Calculations on layered LiNbO2 (under uniaxial strain of -3% in the [1-100] direction) with r²SCAN yield a conduction-band effective mass of 1.33 m0.

With DFT-LDA, we obtain for AuC2N3 (Cmcm) a conduction-band effective mass of 0.20 m0.

Calculations on CH8N4O4Te (P-1, no. 2) ((100) plane strained biaxially by +2%) with r2SCAN+rVV10 yield a conduction-band effective mass of 0.99 m0.

With r²SCAN, we obtain for LiZn2AlO4 (I-42m) a conduction-band effective mass of 0.34 m0.

With GGA-PBEsol, we obtain for YInMn2O7 (Imma, no. 74) a conduction-band effective mass of 0.56 m0.

With rev-vdW-DF2, we obtain for HfSn2S5Se (Cm) (at 1 GPa) a conduction-band effective mass of 1.03 m0.

With r²SCAN, we obtain for Al4ZrGeS10 (Amm2, no. 38) (remark: doubtful) a conduction-band effective mass of 0.91 m0.

With N12, we obtain for In2MnZnF6 (Fm-3m, no. 225) a conduction-band effective mass of 0.48 m0.

With HSE06+D3, we obtain for C4Cl3CoO4Si (R3, no. 146) (external pressure of 3 GPa) a conduction-band effective mass of 3.82 m0.

With GGA-PBEsol, we obtain for Ca5P8 (C2/m, no. 12) ((001) plane strained biaxially by +1%) a conduction-band effective mass of 0.48 m0.

With HSE06+D3, we obtain for C3H9BrSn (P21/m, no. 11) a conduction-band effective mass of 0.55 m0.

Calculations on C4H11NO2S (Pmn21, no. 31) (applied [100]–[001] shear of +3.38%) with HISS yield a conduction-band effective mass of 1.06 m0.

Calculations on TlHBr2 (I4/mcm, no. 140) (applied [110]–[001] shear of +1.5%) with DFT-LDA yield a conduction-band effective mass of 0.31 m0.

Calculations on Cs3AlF6 (I4/m) with rev-vdW-DF2 yield a conduction-band effective mass of 0.42 m0.

With WC, we obtain for Rb2InGaAs2O (Cm, no. 8) (external pressure of 3 GPa) a conduction-band effective mass of 0.15 m0.

With DFT-LDA, we obtain for Ba2TlNbO6 (R-3) (+1.6% uniaxial strain along [0001]) a conduction-band effective mass of 0.34 m0.

Calculations on Li2MgZnN2 (R3m, no. 160) with r²SCAN yield a conduction-band effective mass of 0.22 m0.

Calculations on C6H2Cl2O4 (P21/c, no. 14) ((001) plane strained biaxially by +2%) with rVV10 yield a conduction-band effective mass of 4.16 m0.

Calculations on Sr2Sc2O5 (P4/mmm, no. 123) (under uniaxial strain of -2% in the [100] direction) with mBJ yield a conduction-band effective mass of 0.87 m0.

Calculations on Ba2CaB2O6 (R-3m, no. 166) with r²SCAN yield a conduction-band effective mass of 0.53 m0.

Calculations on Bi2InS4I (C2/m) with HSE yield a conduction-band effective mass of 0.36 m0.

Calculations on NaHSe (P21/m) (+0.75% shear strain between [001] and [010]) with GLLB-SC yield a conduction-band effective mass of 0.35 m0.

Calculations on beta-tetrathiafulvalene (C6H4S4) (external pressure of 1 GPa) with DFT-LDA (remark: doubtful) yield a conduction-band effective mass of 3.16 m0.

Calculations on KLi3Ta4O12 (Im-3, no. 204) with r²SCAN (remark: doubtful) yield a conduction-band effective mass of 0.53 m0.